When antimonyl iodide (P2₁) is calculated with r2SCAN with independent particles and HSE06's gap, the α at λ = 350 nm is 24.34 per μm.